{"compound": "RuIr(11-20) slab", "space_group": "No. 166", "system": "9.5 Å thick film", "method": "DFT (PBE)", "mean distance to the nearest neighbour [Å]": 2.629, "distance between the film's outermost nuclei [Å]": 7.896, "shortest distance between two atoms [Å]": 2.595}
{"compound": "YSc4N5", "space_group": "C2/m", "system": "(100) surface, 4.6 Å film", "method": "DFT (PBEsol)", "mean distance to the nearest neighbour [Å]": 2.017, "distance between the film's outermost nuclei [Å]": 3.223, "shortest distance between two atoms [Å]": 1.977}
{"compound": "PtNi3", "system": "(111)-oriented film, approximately 8 Å thick, with Al on the outermost Pt sites", "method": "DFT (PBE)", "mean distance to the nearest neighbour [Å]": 2.520, "height between the outermost atoms [Å]": 6.314, "distance from a replaced site to the nearest atom of the rest of the film [Å]": 2.568}
{"compound": "pyrite palladium diselenide(0 0 1) slab", "system": "12.4 Å thick film", "method": "DFT (PBEsol)", "mean distance to the nearest neighbour [Å]": 2.463, "distance between the film's outermost nuclei [Å]": 10.82, "shortest distance between two atoms [Å]": 2.409}
{"compound": "Si2CGe", "space_group": "P3m1", "system": "(11-20) surface, 8.6 Å film", "method": "DFT (PBEsol)", "mean distance to the nearest neighbour [Å]": 2.062, "distance between the film's outermost nuclei [Å]": 8.745, "shortest distance between two atoms [Å]": 1.761}
{"compound": "NbMoS4", "space_group": "C2/m", "system": "sheet, 2 layers", "method": "PBE+D3(BJ)", "mean distance to the nearest neighbour [Å]": 2.417, "height between the outermost atoms [Å]": 9.107, "mean spacing of the layers [Å]": 5.962}
{"compound": "L12 Mg3Sn(1 1 1) slab", "system": "7.7 Å thick film", "method": "DFT (PBEsol)", "mean distance to the nearest neighbour [Å]": 3.119, "distance between the film's outermost nuclei [Å]": 5.199, "shortest distance between two atoms [Å]": 3.112}
{"compound": "ordered Cd0.5Zn0.5Te(0 1 0) slab", "space_group": "No. 8", "system": "6.6 Å thick film", "method": "r2SCAN meta-GGA", "mean distance to the nearest neighbour [Å]": 2.658, "distance between the film's outermost nuclei [Å]": 4.929, "shortest distance between two atoms [Å]": 2.582}